| formula | symmetry | functional | result |
|---|---|---|---|
| cubic MoNb | Pm-3m, no. 221 | DFT-r2SCAN | Im ε_inter at ħω = 3 eV 21; Im ε_inter at ħω = 5 eV 21 |
| orthorhombic Zn6Ni6Sc | Immm, no. 71 | DFT-r2SCAN | Im ε_inter at ħω = 0.5 eV 91; Im ε_inter at ħω = 0.75 eV 49; Im ε_inter at ħω = 1 eV 46; Im ε_inter at ħω = 1.25 eV 40; Im ε_inter at ħω = 1.5 eV 28; Im ε_inter at ħω = 2 eV 16 |
| Y2SeBr2 | R-3m | r2SCAN+rVV10 | Im ε_inter at ħω = 3 eV 0.41; Im ε_inter at ħω = 5 eV 1.1 |
| hexagonal Bi2In6Rh | P-62m, no. 189 | r2SCAN+rVV10 | Im ε_inter at ħω = 3 eV 15; Im ε_inter at ħω = 5 eV 4.1 |
| rhombohedral Ga4Pd2NiY | R-3m, no. 166 | DFT-r2SCAN | Im ε_inter at ħω = 0.5 eV 56; Im ε_inter at ħω = 0.75 eV 46; Im ε_inter at ħω = 1 eV 32; Im ε_inter at ħω = 1.25 eV 21; Im ε_inter at ħω = 1.5 eV 14; Im ε_inter at ħω = 2 eV 13 |
| triclinic C20H28AuS6 | P-1, no. 2 | r2SCAN+rVV10 | Im ε_inter at ħω = 0.5 eV 0.00; Im ε_inter at ħω = 0.75 eV 2.7; Im ε_inter at ħω = 1 eV 3.4; Im ε_inter at ħω = 1.25 eV 0.28; Im ε_inter at ħω = 1.5 eV 0.49; Im ε_inter at ħω = 2 eV 0.08 |
| trigonal Be2EuP2 | P-3m1, no. 164 | DFT-r2SCAN | Im ε_inter at ħω = 3 eV 5.9; Im ε_inter at ħω = 5 eV 10 |
| orthorhombic Ga5Pd3Ca2 | Ibam, no. 72 | DFT-r2SCAN | Im ε_inter at ħω = 3 eV 8.0; Im ε_inter at ħω = 5 eV 6.5 |
| cubic NbMgSrBaO6 | F-43m, no. 216 | DFT-r2SCAN | Im ε_inter at ħω = 0.5 eV 7.7; Im ε_inter at ħω = 0.75 eV 3.5; Im ε_inter at ħω = 1 eV 1.1; Im ε_inter at ħω = 1.25 eV 0.63; Im ε_inter at ħω = 1.5 eV 0.42; Im ε_inter at ħω = 2 eV 0.08 |
| BaAuAl2Sn | I4mm | DFT-r2SCAN | Im ε_inter at ħω = 0.5 eV 69; Im ε_inter at ħω = 0.75 eV 42; Im ε_inter at ħω = 1 eV 20; Im ε_inter at ħω = 1.25 eV 17; Im ε_inter at ħω = 1.5 eV 16; Im ε_inter at ħω = 2 eV 28 |
| Pd6Au2Ga | P42/mnm | DFT-r2SCAN | Im ε_inter at ħω = 3 eV 10; Im ε_inter at ħω = 5 eV 5.5 |
| orthorhombic In3Y2Si | Pmm2, no. 25 | DFT-r2SCAN | Im ε_inter at ħω = 3 eV 15; Im ε_inter at ħω = 5 eV 6.7 |